Computed values

formula; system; functional; remark; result
substitutional S on Si sites at the (103)[010] symmetric tilt grain boundary of C11b-MoSi2; solute coverage of one atom per 0.99 nm²; RPBE; not checked against measurements; Rice-Wang embrittlement energy per solute atom, signed negative for embrittlers and positive for cohesion enhancers, solute at its lowest-energy site on either fracture surface -2.43 eV
Ti substituting for Ru at the Σ3 (111)[1-10] symmetric tilt grain boundary in RuAl with the CsCl structure; solute coverage of one atom per 0.62 nm²; RPBE; "not checked against measurements; the fracture surfaces are metastable"; Rice-Wang embrittlement energy per solute atom, signed negative for embrittlers and positive for cohesion enhancers, solute at its lowest-energy site on either fracture surface -1.74 eV
Cl at the coincidence interface of Cu(111) with Al-terminated α-Al2O3(0001); one solute atom per 0.72 nm², matched at 13:4 surface cells, rotated by 13.9°, Al2O3 strained by -4.2% and -4.2%; r2SCAN; "this method missed its lab check; an idealized interface, with no sites tried inside the Al2O3; the cell's two interfaces act on each other across the thin layer; the fracture surfaces are metastable"; "solute-induced change in the work of separation per solute atom in the Rice-Wang model, solute on the Cu side after fracture (negative = embrittling) -3.48 eV; segregation-induced change in ideal work of fracture per unit area, solute ending up on the Cu fracture surface -0.77 J m⁻²"
P substituting for Si at the Σ9 (221)[1-10] symmetric tilt grain boundary in fluorite CoSi2; solute coverage of one atom per 1.27 nm²; RPBE; not checked against measurements; Rice-Wang embrittlement energy per solute atom, signed negative for embrittlers and positive for cohesion enhancers, solute at its lowest-energy site on either fracture surface -0.48 eV
P solute at the (10-13)[1-210] symmetrical tilt grain boundary in hcp Ru; solute coverage of one atom per 0.67 nm²; PBEsol; only its sign in r2SCAN was checked against measurements; Δ(2γ_int) per solute atom in the Rice-Wang model, solute in the as-cleaved position (negative = embrittling) -1.58 eV
interstitial O at the coincidence interface of B20 CoSi(001) with TiN(001); areal solute density 1/0.77 nm⁻², commensurate 4:9 surface cells, θ = 0°, ε(TiN) = -2.4%, -2.4%; r2SCAN; "this method missed its lab check; an idealized interface, with no sites tried inside the TiN; may not be fully relaxed; the host has moments that may be an artifact; the interface was relaxed in a higher electronic state"; "effect of solute on work of separation, per solute atom, Rice-Wang (positive = cohesion-enhancing, negative = embrittling), CoSi-side fracture surface carrying the solute -0.57 eV; segregation-induced change in W_sep per unit area (solute staying on the CoSi fracture surface) -0.12 J m⁻²"
Ni segregated at the Σ5 (210)[001] symmetric tilt grain boundary in bcc Mo; solute coverage of one atom per 0.89 nm²; PBEsol; only its sign in r2SCAN was checked against measurements; Rice-Wang embrittlement energy per solute atom, signed negative for embrittlers and positive for cohesion enhancers, solute at its lowest-energy site on either fracture surface -0.30 eV
Zr substituting for Ni at the Σ3 (112)[1-10] symmetric tilt grain boundary in NiAl with the CsCl structure; solute coverage of one atom per 0.80 nm²; PBEsol; not checked against measurements; Rice-Wang embrittlement energy per solute atom, signed negative for embrittlers and positive for cohesion enhancers, solute at its lowest-energy site on either fracture surface -1.43 eV
Zn at the coincidence interface of Ru(0001) with Al-terminated α-Al2O3(0001); areal solute density 1/0.76 nm⁻², commensurate 3:1 surface cells, θ = 30°, ε(Al2O3) = -1.6%, -1.6%; PBEsol; "the same calculation in r2SCAN missed its lab check; an idealized interface, with no sites tried inside the Al2O3; the cell's two interfaces act on each other across the thin layer"; solute-induced change in the work of separation per solute atom in the Rice-Wang model, solute on the Ru side after fracture (negative = embrittling) -0.52 eV
substitutional P on Cu sites at the (101)[010] symmetric tilt grain boundary of θ-phase CuAl2; solute coverage of one atom per 0.92 nm²; RPBE; "not checked against measurements; a lower structure of the clean boundary exists"; Rice-Wang embrittlement energy per solute atom, signed negative for embrittlers and positive for cohesion enhancers, solute at its lowest-energy site on either fracture surface -0.86 eV
phosphorus on Ru sites in the RuAl(110) / Si-terminated 3C-SiC(111) coincidence interface; areal solute density 1/1.64 nm⁻², commensurate 13:20 surface cells, θ = 16.1°, ε(SiC) = 0.8%, -1.3%; RPBE; "the same calculation in r2SCAN missed its lab check; an idealized interface, with no sites tried inside the SiC"; effect of solute on work of separation, per solute atom, Rice-Wang (positive = cohesion-enhancing, negative = embrittling), RuAl-side fracture surface carrying the solute -0.99 eV
Cl replacing Sc at the Σ11(113)[1-10] symmetric tilt GB of L1_2-Al3Sc; solute coverage of one atom per 1.11 nm²; r2SCAN; "not checked against measurements; a lower, rearranged form isn't counted"; "Rice-Wang embrittlement energy per solute atom, signed negative for embrittlers and positive for cohesion enhancers, solute at its lowest-energy site on either fracture surface -2.70 eV; change in ideal work of separation per area, solute in its most stable free-surface site on either side -0.39 J m⁻²; FS segregation energy of the solute from a substitutional site in bulk Al3Sc, minimum-energy site on either fracture surface (negative = bound) -4.41 eV"